Ru_6 on clean tetragonal W2N(001) (β-Mo2N structure) (lowest total energy among the structures sampled, no cluster-surface reaction) was studied in r²SCAN+rVV10 (remark: this method missed its lab check; a larger cell may hold a lower, longer shape; rests on an intact structure that is metastable against reacting with the surface; the slab's magnetism may be an artefact; the surface is metastable, as it has a lower form; the flat form isn't level), where its energy gain per atom on clustering of isolated adatoms (positive if clustering is favorable) equals 0.19 eV, its adatom detachment energy (one atom, final state an isolated adatom) equals -0.40 eV, its energy per atom above the bulk-metal reference equals 0.86 eV, its mean adsorption energy per atom relative to free atoms (positive = exothermic) equals 5.81 eV, its ΔE of fission into supported clusters of size 4 and 2 equals 0.61 eV and its ΔE of fission into supported clusters of size 3 and 3 equals 0.63 eV.
Mo_6/CH3–Si(111) (one CH3 on each top-layer Si atom) (lowest total energy among the structures sampled, no cluster-surface reaction) was studied in rev-vdW-DF2 (remark: the same calculation in r2SCAN+rVV10 missed its lab check; an atom lies within the surface; includes the cost of raising sunken adatoms to the surface; rests on an intact structure that is metastable against reacting with the surface), where its energy gain per atom on clustering of isolated adatoms (positive if clustering is favorable) equals 1.23 eV and its adatom detachment energy (one atom, final state an isolated adatom) equals 2.83 eV.
Within RPBE, Al_5 on TiN(111) whose next N layer is fully replaced by NH (lowest total energy among the structures sampled, no cluster-surface reaction) (remark: the same calculation in r2SCAN+rVV10 missed its lab check; an idealized termination) is found to have an energy gain per atom on clustering of isolated adatoms (positive if clustering is favorable) of -0.14 eV, an adatom detachment energy (one atom, final state an isolated adatom) of -0.27 eV, an energy per atom above the bulk-metal reference of 0.47 eV, a mean adsorption energy per atom relative to free atoms (positive = exothermic) of 2.69 eV and a ΔE of fission into supported clusters of size 3 and 2 of 0.12 eV.
Al5 cluster on freestanding monolayer MoS2 with one in 16 top S atoms missing (lowest total energy among the structures sampled, no cluster-surface reaction) was studied in r²SCAN+rVV10 (remark: this method missed its lab check; each separated part has a vacancy of its own), where its energy gain per atom on clustering of isolated adatoms (positive if clustering is favorable) equals -0.12 eV, its adatom detachment energy (one atom, final state an isolated adatom) equals -0.66 eV and its ΔE of fission into supported clusters of size 3 and 2 equals -0.87 eV.